Computed values

| compound | symmetry | case | method | mean density of states in a window of roughly ±0.2 eV centred on E_F [states/eV per atom] |
|---|---|---|---|---|
| RuNi3Al4 | P4/mmm | (110) surface, 10.4 Å film | PBEsol | 0.499 |